First-principles data

* ScInGa2O6 [P-3m1]: DFT-PBEsol me* 0.30 m_e
* Hf2O12Pb4SnTi [I4mm, no. 107]: DFT-PBE me* 0.31 m_e
* Hf2S8TiZr [P2/m, no. 10], freestanding sheet, 3 monolayers: r2SCAN+D3(BJ) me* 0.60 m_e
* ordered In0.5Ga0.5N [C2/m, no. 12]: DFT-PBE me* 0.27 m_e
* S5Ta2 [Pmmn, no. 59]: DFT-PBEsol (remark: doubtful: the gap is so narrow that the bands may be inverted) me* 0.70 m_e
* Ge6S5Se7 [P1, no. 1]: DFT (LDA) me* 0.98 m_e
* 3R-S2W [R3m, no. 160]: revTPSS me* 0.57 m_e
* BrClF2Rb4 [P4/m, no. 83]: DFT-PBEsol me* 0.42 m_e